Simulation summary

formula, space group, method, shear modulus [GPa], Young's modulus [GPa], Poisson ratio, density [g/cm³], hydrostatic bulk modulus [GPa], universal anisotropy index
CaPtInSn, "Amm2, orthorhombic", DFT (r2SCAN), 38.8, 99.5, 0.28, 8.59, 75.6, 0.84
ScInO₃, "P6₃/mmc, hexagonal", DFT (r2SCAN), 65.0, 173, 0.33, 5.39, 169, 0.38
NbCoNiAl, "F4̄3m, cubic", DFT (r2SCAN), 83.0, 217, 0.31, 7.45, 189, 0.54
Zr8Fe2Zn, C2/m, DFT (r2SCAN), 33.3, 89.2, 0.34, 6.83, 91.2, 0.41